Computed values

| crystal | method | remark | surface exchange rate per path for the adatom at 25 °C [s⁻¹] | surface exchange rate per path for the adatom at 100 °C [s⁻¹] | surface exchange rate per path for the adatom at 250 °C [s⁻¹] | surface exchange rate per path for the adatom at 400 °C [s⁻¹] |
|---|---|---|---|---|---|---|
| a single Bi adatom on Rh(110) | transition-state theory on RPBE with PBEsol's prefactor | the same calculation in r2SCAN+rVV10 missed its lab check on barriers; the prefactor is assumed, and may be tenfold off | 6.3e-06 | 0.019 | 170 | 26000 |